Task: estimate the DFT-PBE result for CaPt$_2$B$_2$ (Fddd).
Answer: formation energy from the elements -0.53 eV/atom

When SiC (3C, F-43m) is measured, the smallest direct gap is 5.8 eV (X5v-X1c critical point transition, assigned with band calculation, reflectivity).
Q: What does DFT-HSE06 give for SiC (Pmn21)?
A: The calculated E$_g$ (direct) is 3.00 eV.

Task: estimate the r2SCAN+U+rVV10 result for Cs$_2$KCrF$_5$ (I4/mmm).
Answer: volume per atom 19.7 Å³/atom

Task: estimate the DFT-r2SCAN result for ordered Rb$_{0.5}$Na$_{0.5}$O (P6$_3$/mmc) (remark: the crystal is unstable).
Answer: energy required to liberate one O$_2$ molecule 1.19 eV per molecule

In experiments on CoF3 (rhombohedral VF3 type, R-3c), the ordered moment is 4.4 μB (for Co, neutron diffraction).
Q: What does r2SCAN+rVV10 give for cobalt trifluoride (Imma)?
A: The largest atomic magnetic moment is 3.03 μ_B, the μ_0M_s is 0.00 T and the energetic preference for ferromagnetism over the lowest-lying alternative ordering is -87 meV per magnetic atom.

Q: What does DFT-r2SCAN give for Ni$_3$Fe$_3$Nb$_2$O$_{12}$ (P1)?
A: The magnetic moment is 0.40 μB/atom.

Q: What does DFT-r2SCAN give for CaMn$_2$Ni$_3$ (P6/mmm)?
A: The formation energy from the elements is -0.14 eV/atom.

Q: What does DFT-r2SCAN give for NiReSbO6 (P42nm)?
A: The volume per atom is 10.9 Å³/atom.

Q: What does r2SCAN+rVV10 give for Se$_{10}$I$_2$ (C2)?
A: The formation energy from the elements is 0.02 eV/atom.

Task: estimate the DFT-r2SCAN result for ScZrMnNi$_3$ (R3m).
Answer: largest atomic magnetic moment 3.14 μ_B, μ_0M_s 0.42 T, absolute value of the spin polarization at E$_F$ 2 % and energetic preference for ferromagnetism over the lowest-lying alternative ordering 62 meV per magnetic atom

Q: What does r2SCAN+U give for CsCrF$_3$ (P4/mbm)?
A: The largest atomic magnetic moment is 3.08 μ_B, the μ_0M_s is 0.00 T and the energetic preference for ferromagnetism over the lowest-lying alternative ordering is -7 meV per magnetic atom.

Q: What does r2SCAN with independent particles and G0W0's gap, at 589 nm give for magnesium pyrosulfate (P2$_1$) (gap: G0W0, wavelength: 589, thickness: 500)?
A: The index of refraction at λ = 589 nm (if hν is below the direct bandgap) is 1.49 and the birefringence Δn at 589 nm for a photon energy below the direct gap is 0.007.

Q: What does DFT-r2SCAN give for BaPb$_3$ (P6$_3$/mmc)?
A: The magnetic moment is 0.00 μB/atom.

Task: estimate the r2SCAN+U result for Li$_3$FePtO$_5$ (P2$_1$/m).
Answer: largest atomic magnetic moment 3.86 μ_B, μ_0M_s 0.00 T and energetic preference for ferromagnetism over the lowest-lying alternative ordering -46 meV per magnetic atom

Task: estimate the r2SCAN+rVV10 result for RbTi(CO$_3$)$_2$ (P6$_3$/mmc).
Answer: volume per atom 12.6 Å³/atom

Task: estimate the DFT-r2SCAN result for Mn$_2$Ni$_3$Ge$_3$ (P6$_3$/mcm).
Answer: largest atomic magnetic moment 3.69 μ_B, μ_0M_s 0.82 T, absolute value of the spin polarization at E$_F$ 11 % and energetic preference for ferromagnetism over the lowest-lying alternative ordering 25 meV per magnetic atom

Task: estimate the DFT-r2SCAN result for ThMnCoGe2 (P4/nmm).
Answer: calculated energy gap 0.00 eV

Q: What does DFT-PBEsol give for aluminum vanadate (F$\bar{4}$3m)?
A: The formation energy from the elements is -2.64 eV/atom.

Q: What does DFT-PBE give for CsAuTe (Pmma)?
A: The formation energy from the elements is -0.73 eV/atom.

Q: What does HSE06+D3 give for thallium chloride (Fm$\bar{3}$m)?
A: The magnetic moment is 0.00 μB/atom.

Task: estimate the r2SCAN with spin-orbit coupling result for Rb$_3$Cu$_3$As$_2$ (R$\bar{3}$m).
Answer: bandgap computed using r2SCAN with SOC 1.60 eV

Task: estimate the DFT-r2SCAN result for Pd$_3$Zn$_4$ (Immm).
Answer: crystallographic density D$_x$ 9.90 g/cm³, energy above the convex hull of competing phases 15 meV atom⁻¹, cohesive energy per atom 3.12 eV/atom and DOS at the Fermi level 0.23 per eV per atom

Task: estimate the r2SCAN+U result for Fe$_2$OCl$_4$ (P$\bar{1}$).
Answer: formation energy from the elements -1.14 eV/atom

Task: estimate the DFT-HSE06 result for Fe2VO4 (Imm2).
Answer: HSE06 band gap 0.57 eV

Q: What does DFT-r2SCAN give for Cs$_3$Co$_4$O$_{12}$ (P$\bar{6}$m2)?
A: The magnetic moment is 0.47 μB/atom.

Task: estimate the DFT-r2SCAN result for TaO2F (P3121).
Answer: r2SCAN electronic dielectric constant 3.72

When I2O5 (P21/c) is measured, the density is 4.98 g/cm³ (298 K).
Task: estimate the r2SCAN+rVV10 result for I2O5 (P21/c).
Answer: crystallographic density D$_x$ 5.29 g/cm³, energy above the convex hull of competing phases -59 meV atom⁻¹ and cohesive energy per atom 2.74 eV/atom

Q: What does DFT-r2SCAN give for WBe$_6$Al$_2$C$_6$ (R$\bar{3}$)?
A: The formation energy from the elements is -0.08 eV/atom.

Task: estimate the r2SCAN+U result for cobalt dioxide (Pnnm).
Answer: largest atomic magnetic moment 0.36 μ_B, μ_0M_s 0.47 T, absolute value of the spin polarization at E$_F$ 100 % and energetic preference for ferromagnetism over the lowest-lying alternative ordering 25 meV per magnetic atom

Q: What does DFT-r2SCAN give for CeTi7Fe8 (Pm-3m)?
A: The calculated energy gap is 0.00 eV.

Q: What does r2SCAN+rVV10 give for SrSm$_2$Se$_4$ (I$\bar{4}$2d) (remark: 4f moments left out)?
A: The magnetic moment is 0.00 μB/atom.

Q: What does r2SCAN+U give for La$_2$CoAl$_2$O$_7$ (P$\bar{4}$2$_1$m)?
A: The largest atomic magnetic moment is 2.48 μ_B, the μ_0M_s is 0.00 T and the energetic preference for ferromagnetism over the lowest-lying alternative ordering is -2 meV per magnetic atom.